Simulation summary

r²SCAN gives orthorhombic RbKNaF4 (Cmc2_1) a DOS effective mass md* of the conduction band of 16 m_0, an effective conduction band density of states (300 K) of 1.6e+21 per cm³, a hole effective mass mh* of 11 m_0, a valence-band density-of-states effective mass of 15 m_0, an effective DOS Nv (T = 300 K) of 1.5e+21 per cm³ and an energy offset ΔE to the next same-spin valence band of 0.00 eV.
r²SCAN predicts that Ti3Pd3GeSi2 (P-62m) has an optical dielectric constant (real part, 633 nm) of 0.15 and an imaginary dielectric function ε2(633 nm) of 21.
r²SCAN gives tetragonal Ti3Au4In (P4/mmm) a N(EF) of 0.64 per eV per atom.
r2SCAN+rVV10 predicts that monoclinic barium bromosilicate (C2/c) has an average QTAIM atomic volume of Ba of 26.1 Å3, an average QTAIM atomic volume of Si of 2.9 Å3, an average QTAIM atomic volume of O of 17.3 Å3 and an average QTAIM atomic volume of Br of 37.5 Å3.